crystal & space group & theory & remark & size of the spin polarisation at Fermi level [%] \\
\hline
ZrHg & P4/mmm, No. 123 & r2SCAN+rVV10 & - & 22 \\
CoVO4 & Cmmm & r2SCAN & the magnetic order is undecided & 27 \\